DFT results

| formula | symmetry | system | method | remark | result |
|---|---|---|---|---|---|
| PbGeF8 | C2/m, No. 12 | - | PBE+D3(BJ) | doubtful | hole effective mass mh* harmonically averaged over directions 7.468 m₀ |
| BaAl2SnO6 | R32, No. 155 | - | GGA-PBEsol | doubtful: the gap is so narrow that the bands may be inverted | hole effective mass mh* harmonically averaged over directions 1.144 m₀ |
| titanium orthosilicate | P2, No. 3 | +3% shear deformation between [100] and [001] | r²SCAN | doubtful | hole effective mass mh* harmonically averaged over directions 2.789 m₀ |
| CsKH6PbO6 | R3, No. 146 | - | r²SCAN | doubtful | hole effective mass mh* harmonically averaged over directions 4.123 m₀ |
| ScYAl2O6 | R3, No. 146 | - | GGA-PBE | doubtful | hole effective mass mh* harmonically averaged over directions 2.250 m₀ |
| Ga2AlInO6 | R3, No. 146 | at p = 4 GPa | GGA-PBEsol | - | hole effective mass mh* harmonically averaged over directions 1.706 m₀ |
| SnGeSi2O8 | C2, No. 5 | - | revPBE | - | hole effective mass mh* harmonically averaged over directions 3.602 m₀ |
| SrPbTi2O6 | Pmm2, No. 25 | - | WC | doubtful | hole effective mass mh* harmonically averaged over directions 0.953 m₀ |
| Cu3TeS3Cl | R3m, No. 160 | ε_biax = +1% in the (11-20) plane, all other strains zero | LDA | - | hole effective mass mh* harmonically averaged over directions 0.900 m₀ |
| ordered WSe1.75Te0.25 | Cm, No. 8 | biaxially strained by -1.2% in the (100) plane | GFN1-xTB (tight binding) | - | hole effective mass mh* harmonically averaged over directions 1.203 m₀; E_strained − E_unstrained 3.399 meV atom⁻¹; mean in-plane stress σ∥ (positive = tensile) -2.438 GPa |
| ZrPtS4 | P2/m, No. 10 | - | LDA | - | hole effective mass mh* harmonically averaged over directions 0.491 m₀ |
| TiSiC2 | R3m | +1.6% uniaxial strain along [0001], other dimensions held | GGA-PBE | - | hole effective mass mh* harmonically averaged over directions 1.470 m₀; E_strained − E_unstrained 3.268 meV atom⁻¹; tension-positive uniaxial stress 5.562 GPa |
| Y3Sc3InN7 | R3m | - | GGA-PBE | doubtful | hole effective mass mh* harmonically averaged over directions 0.627 m₀ |
| LuF3 | P-3m1 | +2.4% biaxial strain in the (0001) plane, other dimensions held | GGA-PBE | - | hole effective mass mh* harmonically averaged over directions 2.485 m₀; E_strained − E_unstrained 8.821 meV atom⁻¹; mean in-plane stress σ∥ (positive = tensile) 4.732 GPa |
| alane | R-3c, No. 167 | biaxially strained by -1.6% in the (0001) plane | GGA-PBEsol | - | hole effective mass mh* harmonically averaged over directions 1.441 m₀; E_strained − E_unstrained 1.413 meV atom⁻¹; mean in-plane stress σ∥ (positive = tensile) -1.325 GPa |
| Sn2OF2 | C2/m | - | LDA | - | hole effective mass mh* harmonically averaged over directions 0.649 m₀ |
| Cd6SeSTe4 | P3, No. 143 | uniaxially strained by -2.4% along [1-100] | GGA-PBE | - | hole effective mass mh* harmonically averaged over directions 0.149 m₀ |
| AlB3N4 | Imm2, No. 44 | at p = 1.5 GPa | GFN1-xTB (tight binding) | doubtful: it relaxed to a cell whose proportions differ from the given one's by over 8% | hole effective mass mh* harmonically averaged over directions 2.326 m₀ |
| BaCaHf2O6 | P4/mmm, No. 123 | - | r²SCAN | doubtful | hole effective mass mh* harmonically averaged over directions 1.280 m₀ |
| K6S2HCl | C2, No. 5 | - | GGA-PBE | doubtful | hole effective mass mh* harmonically averaged over directions 6.057 m₀ |
| ordered WS0.25Se1.75 | P3m1, No. 156 | - | PBE+D3(BJ) | - | hole effective mass mh* harmonically averaged over directions 0.965 m₀ |
| HfSiC2 | P63mc | - | LAK | - | hole effective mass mh* harmonically averaged over directions 0.551 m₀ |
| Zr3Ge3N8 | Imm2 | +2% uniaxial strain along [001] | GGA-PBE | doubtful | hole effective mass mh* harmonically averaged over directions 2.339 m₀ |
| SnGeSiN4 | Cm, No. 8 | - | PBE+D3(BJ) | - | hole effective mass mh* harmonically averaged over directions 0.685 m₀ |
| ordered GeS0.5Se0.5 | Pmn2_1, No. 31 | - | rev-vdW-DF2 | - | hole effective mass mh* harmonically averaged over directions 0.320 m₀ |
| NaLiTaNbO6 | C2 | -0.5% uniaxial strain along [001] | GGA-PBE | - | hole effective mass mh* harmonically averaged over directions 1.991 m₀; E_strained − E_unstrained 0.171 meV atom⁻¹; tension-positive uniaxial stress -0.487 GPa |
| Ba2ZrTiO6 | Pmm2, No. 25 | at p = 4 GPa | GGA-PBE | doubtful | hole effective mass mh* harmonically averaged over directions 1.264 m₀ |
| TaNbO5 | P2/m | +2.25% biaxial strain in the (001) plane, other dimensions held | GGA-PBE | doubtful | hole effective mass mh* harmonically averaged over directions 5.834 m₀ |
| Al3Ga3WO12 | R3 | - | revTPSS | - | hole effective mass mh* harmonically averaged over directions 2.174 m₀ |
| tantala | Cmmm, No. 65 | biaxially strained by +0.5% in the (001) plane | rev-vdW-DF2 | - | hole effective mass mh* harmonically averaged over directions 2.055 m₀; E_strained − E_unstrained 1.231 meV atom⁻¹; mean in-plane stress σ∥ (positive = tensile) 2.814 GPa |
| La2Si2O7 | P21/m | +0.5% biaxial strain in the (001) plane | GGA-PBEsol | - | hole effective mass mh* harmonically averaged over directions 1.900 m₀; E_strained − E_unstrained 0.400 meV atom⁻¹; mean in-plane stress σ∥ (positive = tensile) 0.903 GPa |
| chromium(II) bromide | P-1, No. 2 | - | PBE+D3(BJ) | - | hole effective mass mh* harmonically averaged over directions 2.218 m₀; max. atomic spin moment ms 3.384 Bohr magnetons |